DFT results

According to RPBE at r2SCAN's lattice, the (F_O–H_i) defect complex in bixbyite yttria (charge 0, C1 symmetry) has a minimum H-Y bond distance at the defect in the 80-site cell with one k-point of 2.178 angstrom and a mean bond length d_F–Y from the defect F to its 2 nearest Y atoms (80-atom host supercell, 1×1×1 k-mesh) of 2.374 angstrom.